DFT results

| compound | symmetry | theory | calculated band gap [eV] |
|---|---|---|---|
| Ca3ZrSi2O9 | P21/c | HSE06 hybrid DFT | 6.3 |